Computed values

vdW-DF2 gives Pb2AlNbO6 (Fm-3m, cubic) an enthalpy of formation of -2.5 eV/atom. DFT-r2SCAN predicts that CoCuAuAgSn4 (Cm, monoclinic) has an enthalpy of formation of 0.0 eV/atom. DFT-PBEsol predicts that Fe5Ni4Si3 (Imm2) (Imm2 order with 67% unlike pairs) has an enthalpy of formation of -0.3 eV/atom. PBEsol+D3 predicts that Hg5PbS3Se3 (P3m1, trigonal) has an enthalpy of formation of -0.3 eV/atom. DFT-HSE06 predicts that Pb4CdS4Te (I4/m, tetragonal) (remark: doubtful: it includes the strain energy of another functional's geometry) has an enthalpy of formation of -0.5 eV/atom. MACE-MPA-0 (machine-learned potential) gives Pt2Rh3Al5 (P4/mmm, tetragonal) an enthalpy of formation of -1.0 eV/atom. DFT-HSE06 predicts that TiPt4Cu (F-43m, cubic) (remark: doubtful: it includes the strain energy of another functional's geometry) has an enthalpy of formation of -0.3 eV/atom. DFT-HSE06 predicts that Sc2Cu2GeSiSb2 (P-4m2, tetragonal) has an enthalpy of formation of -0.5 eV/atom. DFT-HSE06 predicts that AlNbO4 (Cmcm, orthorhombic) has an enthalpy of formation of -2.8 eV/atom. DFT-r2SCAN gives Ti3Co5Al2 (P4/mmm, tetragonal) (remark: doubtful: it includes the strain energy of another functional's geometry) an enthalpy of formation of -0.5 eV/atom. r2SCAN+D3(BJ) gives WZr3S4Se2Te2 (P3m1, trigonal) an enthalpy of formation of -1.1 eV/atom. N12 gives Sc2Zr3Co2 (C2/m, monoclinic) (remark: doubtful: it includes the strain energy of another functional's geometry) an enthalpy of formation of -0.2 eV/atom.